Computed values

Task: estimate the r²SCAN result for Rb<sub>2</sub>Pd<sub>3</sub>Se<sub>4</sub> (Fmmm, orthorhombic).
Answer: lowest zone-centre optic mode frequency (negative when imaginary) 53.59 cm-1

Task: estimate the PET-OMat-S (machine-learned potential) result for ScAgGa (P-6m2, hexagonal).
Answer: lowest zone-centre optic mode frequency (negative when imaginary) 90.73 cm-1

Task: estimate the PET-OMat-S (machine-learned potential) result for AlInGaBAs<sub>4</sub> (Pm, monoclinic).
Answer: lowest zone-centre optic mode frequency (negative when imaginary) 56.48 cm-1

Task: estimate the rVV10 result for Hf2TaSe4Te2 (P3m1) (-0.5% uniaxial strain along [1-100]).
Answer: lowest zone-centre optic mode frequency (negative when imaginary) 17.92 cm-1

Q: What does SG4 give for Cd<sub>3</sub>Zn<sub>2</sub>SeTe<sub>4</sub> (I-4m2, tetragonal)?
A: The lowest zone-centre optic mode frequency (negative when imaginary) is 23.44 cm-1.

Q: What does r²SCAN give for Sr<sub>6</sub>AlFeO<sub>2</sub> (Fm-3m, cubic) (-1% uniaxial deformation along [111]) (remark: doubtful)?
A: The lowest zone-centre optic mode frequency (negative when imaginary) is -33.17 cm-1.

Task: estimate the MACE-MPA-0 (machine-learned potential) result for La<sub>2</sub>OTe<sub>2</sub> (Ibam, orthorhombic).
Answer: lowest zone-centre optic mode frequency (negative when imaginary) 56.54 cm-1

Task: estimate the GGA-PBEsol result for lithium niobate-type TiFeO<sub>3</sub>.
Answer: lowest zone-centre optic mode frequency (negative when imaginary) 135.2 cm-1

Q: What does PET-OMAD-S (machine-learned potential) give for AuIrSe<sub>2</sub> (R-3m, rhombohedral)?
A: The lowest zone-centre optic mode frequency (negative when imaginary) is 63.65 cm-1.

Task: estimate the GGA-PBEsol result for HgGa<sub>4</sub>Sb<sub>4</sub>Te (R3m, rhombohedral) (+2% uniaxial deformation along [11-20]).
Answer: lowest zone-centre optic mode frequency (negative when imaginary) 20.98 cm-1

Task: estimate the r²SCAN result for BaIrPdO<sub>6</sub> (P312, trigonal) (-0.8% biaxial strain parallel to (0001)).
Answer: lowest zone-centre optic mode frequency (negative when imaginary) 87.40 cm-1

Q: What does GGA-PBEsol give for BaAuZn<sub>2</sub>Si (I4mm, tetragonal)?
A: The lowest zone-centre optic mode frequency (negative when imaginary) is 80.90 cm-1.

Q: What does HSE give for InGaPAs (R3m, rhombohedral) (-3% biaxial strain parallel to (0001))?
A: The lowest zone-centre optic mode frequency (negative when imaginary) is 43.83 cm-1.

Task: estimate the r2SCAN+D3(BJ) result for V<sub>2</sub>HfWS<sub>8</sub> (Pmm2, orthorhombic) (with the lattice vectors of V<sub>2</sub>TiWS<sub>8</sub>).
Answer: lowest zone-centre optic mode frequency (negative when imaginary) 26.70 cm-1

Task: estimate the r²SCAN result for Ge2HfN4 (R3m).
Answer: lowest zone-centre optic mode frequency (negative when imaginary) 93.34 cm-1, mean κ<sub>lat</sub> (T = 300 K) 4.850 W/(m K), phonon thermal conductivity perpendicular to the c-axis at 300 K 4.860 W/(m K), κ<sub>L</sub>,c(300 K) 4.831 W/(m K) and average κ<sub>L</sub> at 300 K (isotopically pure) 4.874 W/(m K)

Task: estimate the r²SCAN result for Ti<sub>2</sub>W (I4/mmm, tetragonal) (-3% biaxial strain parallel to (001)).
Answer: lowest zone-centre optic mode frequency (negative when imaginary) 184.2 cm-1

Task: estimate the MACE-MPA-0 (machine-learned potential) result for Ca2RhAgGa (Imm2) (on the lattice of Ca2RhCuGa).
Answer: lowest zone-centre optic mode frequency (negative when imaginary) 69.49 cm-1

Q: What does GFN1-xTB (tight binding) give for Al<sub>3</sub>Ga<sub>2</sub>PAs<sub>4</sub> (Imm2, orthorhombic) (external pressure of 2 GPa)?
A: The lowest zone-centre optic mode frequency (negative when imaginary) is 50.62 cm-1.

Q: What does GGA-PBEsol give for BaWF<sub>6</sub> (R-3m, rhombohedral) (remark: doubtful: it relaxed to a cell whose proportions differ from the given one's by over 8%)?
A: The lowest zone-centre optic mode frequency (negative when imaginary) is -29.66 cm-1.

Task: estimate the GGA-PBEsol result for Bi2AsS (R-3m).
Answer: lowest zone-centre optic mode frequency (negative when imaginary) 51.70 cm-1

Q: What does r²SCAN give for HfNb<sub>3</sub>Si<sub>2</sub>C<sub>6</sub> (P3m1, trigonal)?
A: The lowest zone-centre optic mode frequency (negative when imaginary) is 46.84 cm-1.

Task: estimate the rev-vdW-DF2 result for MgIrAgAl (F-43m, cubic) (with the lattice vectors of MgIrRhAl).
Answer: lowest zone-centre optic mode frequency (negative when imaginary) 142.8 cm-1

Q: What does GGA-PBEsol give for CuHg2AlTe4 (I-42m)?
A: The lowest zone-centre optic mode frequency (negative when imaginary) is 33.30 cm-1.

Q: What does r²SCAN give for delafossite AgAlO<sub>2</sub> (R-3m, rhombohedral) (-1.6% biaxial strain parallel to (0001))?
A: The lowest zone-centre optic mode frequency (negative when imaginary) is 93.70 cm-1, the mean κ<sub>lat</sub> (T = 300 K) is 58.30 W/(m K), the phonon thermal conductivity perpendicular to the c-axis at 300 K is 64.02 W/(m K), the κ<sub>L</sub>,c(300 K) is 46.86 W/(m K) and the average κ<sub>L</sub> at 300 K (isotopically pure) is 59.10 W/(m K).

Q: What does HISS give for Zr2Ni2Sn (Cmmm) (+1.5% biaxial strain in the (010) plane)?
A: The lowest zone-centre optic mode frequency (negative when imaginary) is 89.89 cm-1.

Q: What does GGA-PBEsol give for Pd<sub>2</sub>AuIn<sub>4</sub> (C2/m, monoclinic) (remark: doubtful: the k-mesh, or the interpolation on it, may be too coarse)?
A: The lowest zone-centre optic mode frequency (negative when imaginary) is 65.45 cm-1.

Task: estimate the GGA-PBEsol result for CsGaSe<sub>2</sub> (C2, monoclinic).
Answer: lowest zone-centre optic mode frequency (negative when imaginary) 22.75 cm-1, mean high-frequency relative permittivity 4.035 and n<sub>∞</sub> (orientational average) 2.009

Q: What does GGA-PBEsol give for Rb<sub>2</sub>MnBr<sub>4</sub> (I4/mmm, tetragonal) (remark: not the ground state)?
A: The lowest zone-centre optic mode frequency (negative when imaginary) is 39.42 cm-1.

Task: estimate the PET-OMat-S (machine-learned potential) result for Zr<sub>2</sub>Ir<sub>3</sub>Cd<sub>2</sub> (R-3m, rhombohedral).
Answer: lowest zone-centre optic mode frequency (negative when imaginary) 64.56 cm-1

Q: What does PET-OMat-S (machine-learned potential) give for PtCu2 (Cmcm)?
A: The lowest zone-centre optic mode frequency (negative when imaginary) is 94.70 cm-1.

Task: estimate the r²SCAN result for Sr<sub>3</sub>VPO<sub>8</sub> (R3m, rhombohedral) (external pressure of 2.5 GPa).
Answer: lowest zone-centre optic mode frequency (negative when imaginary) -53.08 cm-1

Task: estimate the HSE result for GeSe<sub>2</sub> (I4/mcm, tetragonal) (with the lattice vectors of PbSe<sub>2</sub>).
Answer: lowest zone-centre optic mode frequency (negative when imaginary) -136.1 cm-1